Calculated properties

compound	space group	functional	depth of the polar well [meV per atom]	barrier to reversing the polarisation [meV per atom]
SrFe2O4	Cm, #8	r²SCAN, an upper bound	2.1	2.1
Mn2FeTaO6	R3, #146	r²SCAN, an upper bound	31.9	33.4